formula	case	theory	remark	result
the gas-phase reaction MoCl5 + SiH(NH2)3 → MoHCl4 + SiCl(NH2)3	second reactant: a molecular model of a hydride on nitride; surface modeled: silicon nitride	r²SCAN-D4//ωB97X-D3(BJ)	not checked against measurements	reaction enthalpy at 298 K -48.4 kJ/mol
gas-phase dissociative electron attachment e⁻ + TeCl(SMe) → TeCl⁻ + SMe	-	ωB97M-V//ωB97X-D3(BJ)	not checked against measurements	thermochemical threshold energy at 0 K -0.15 eV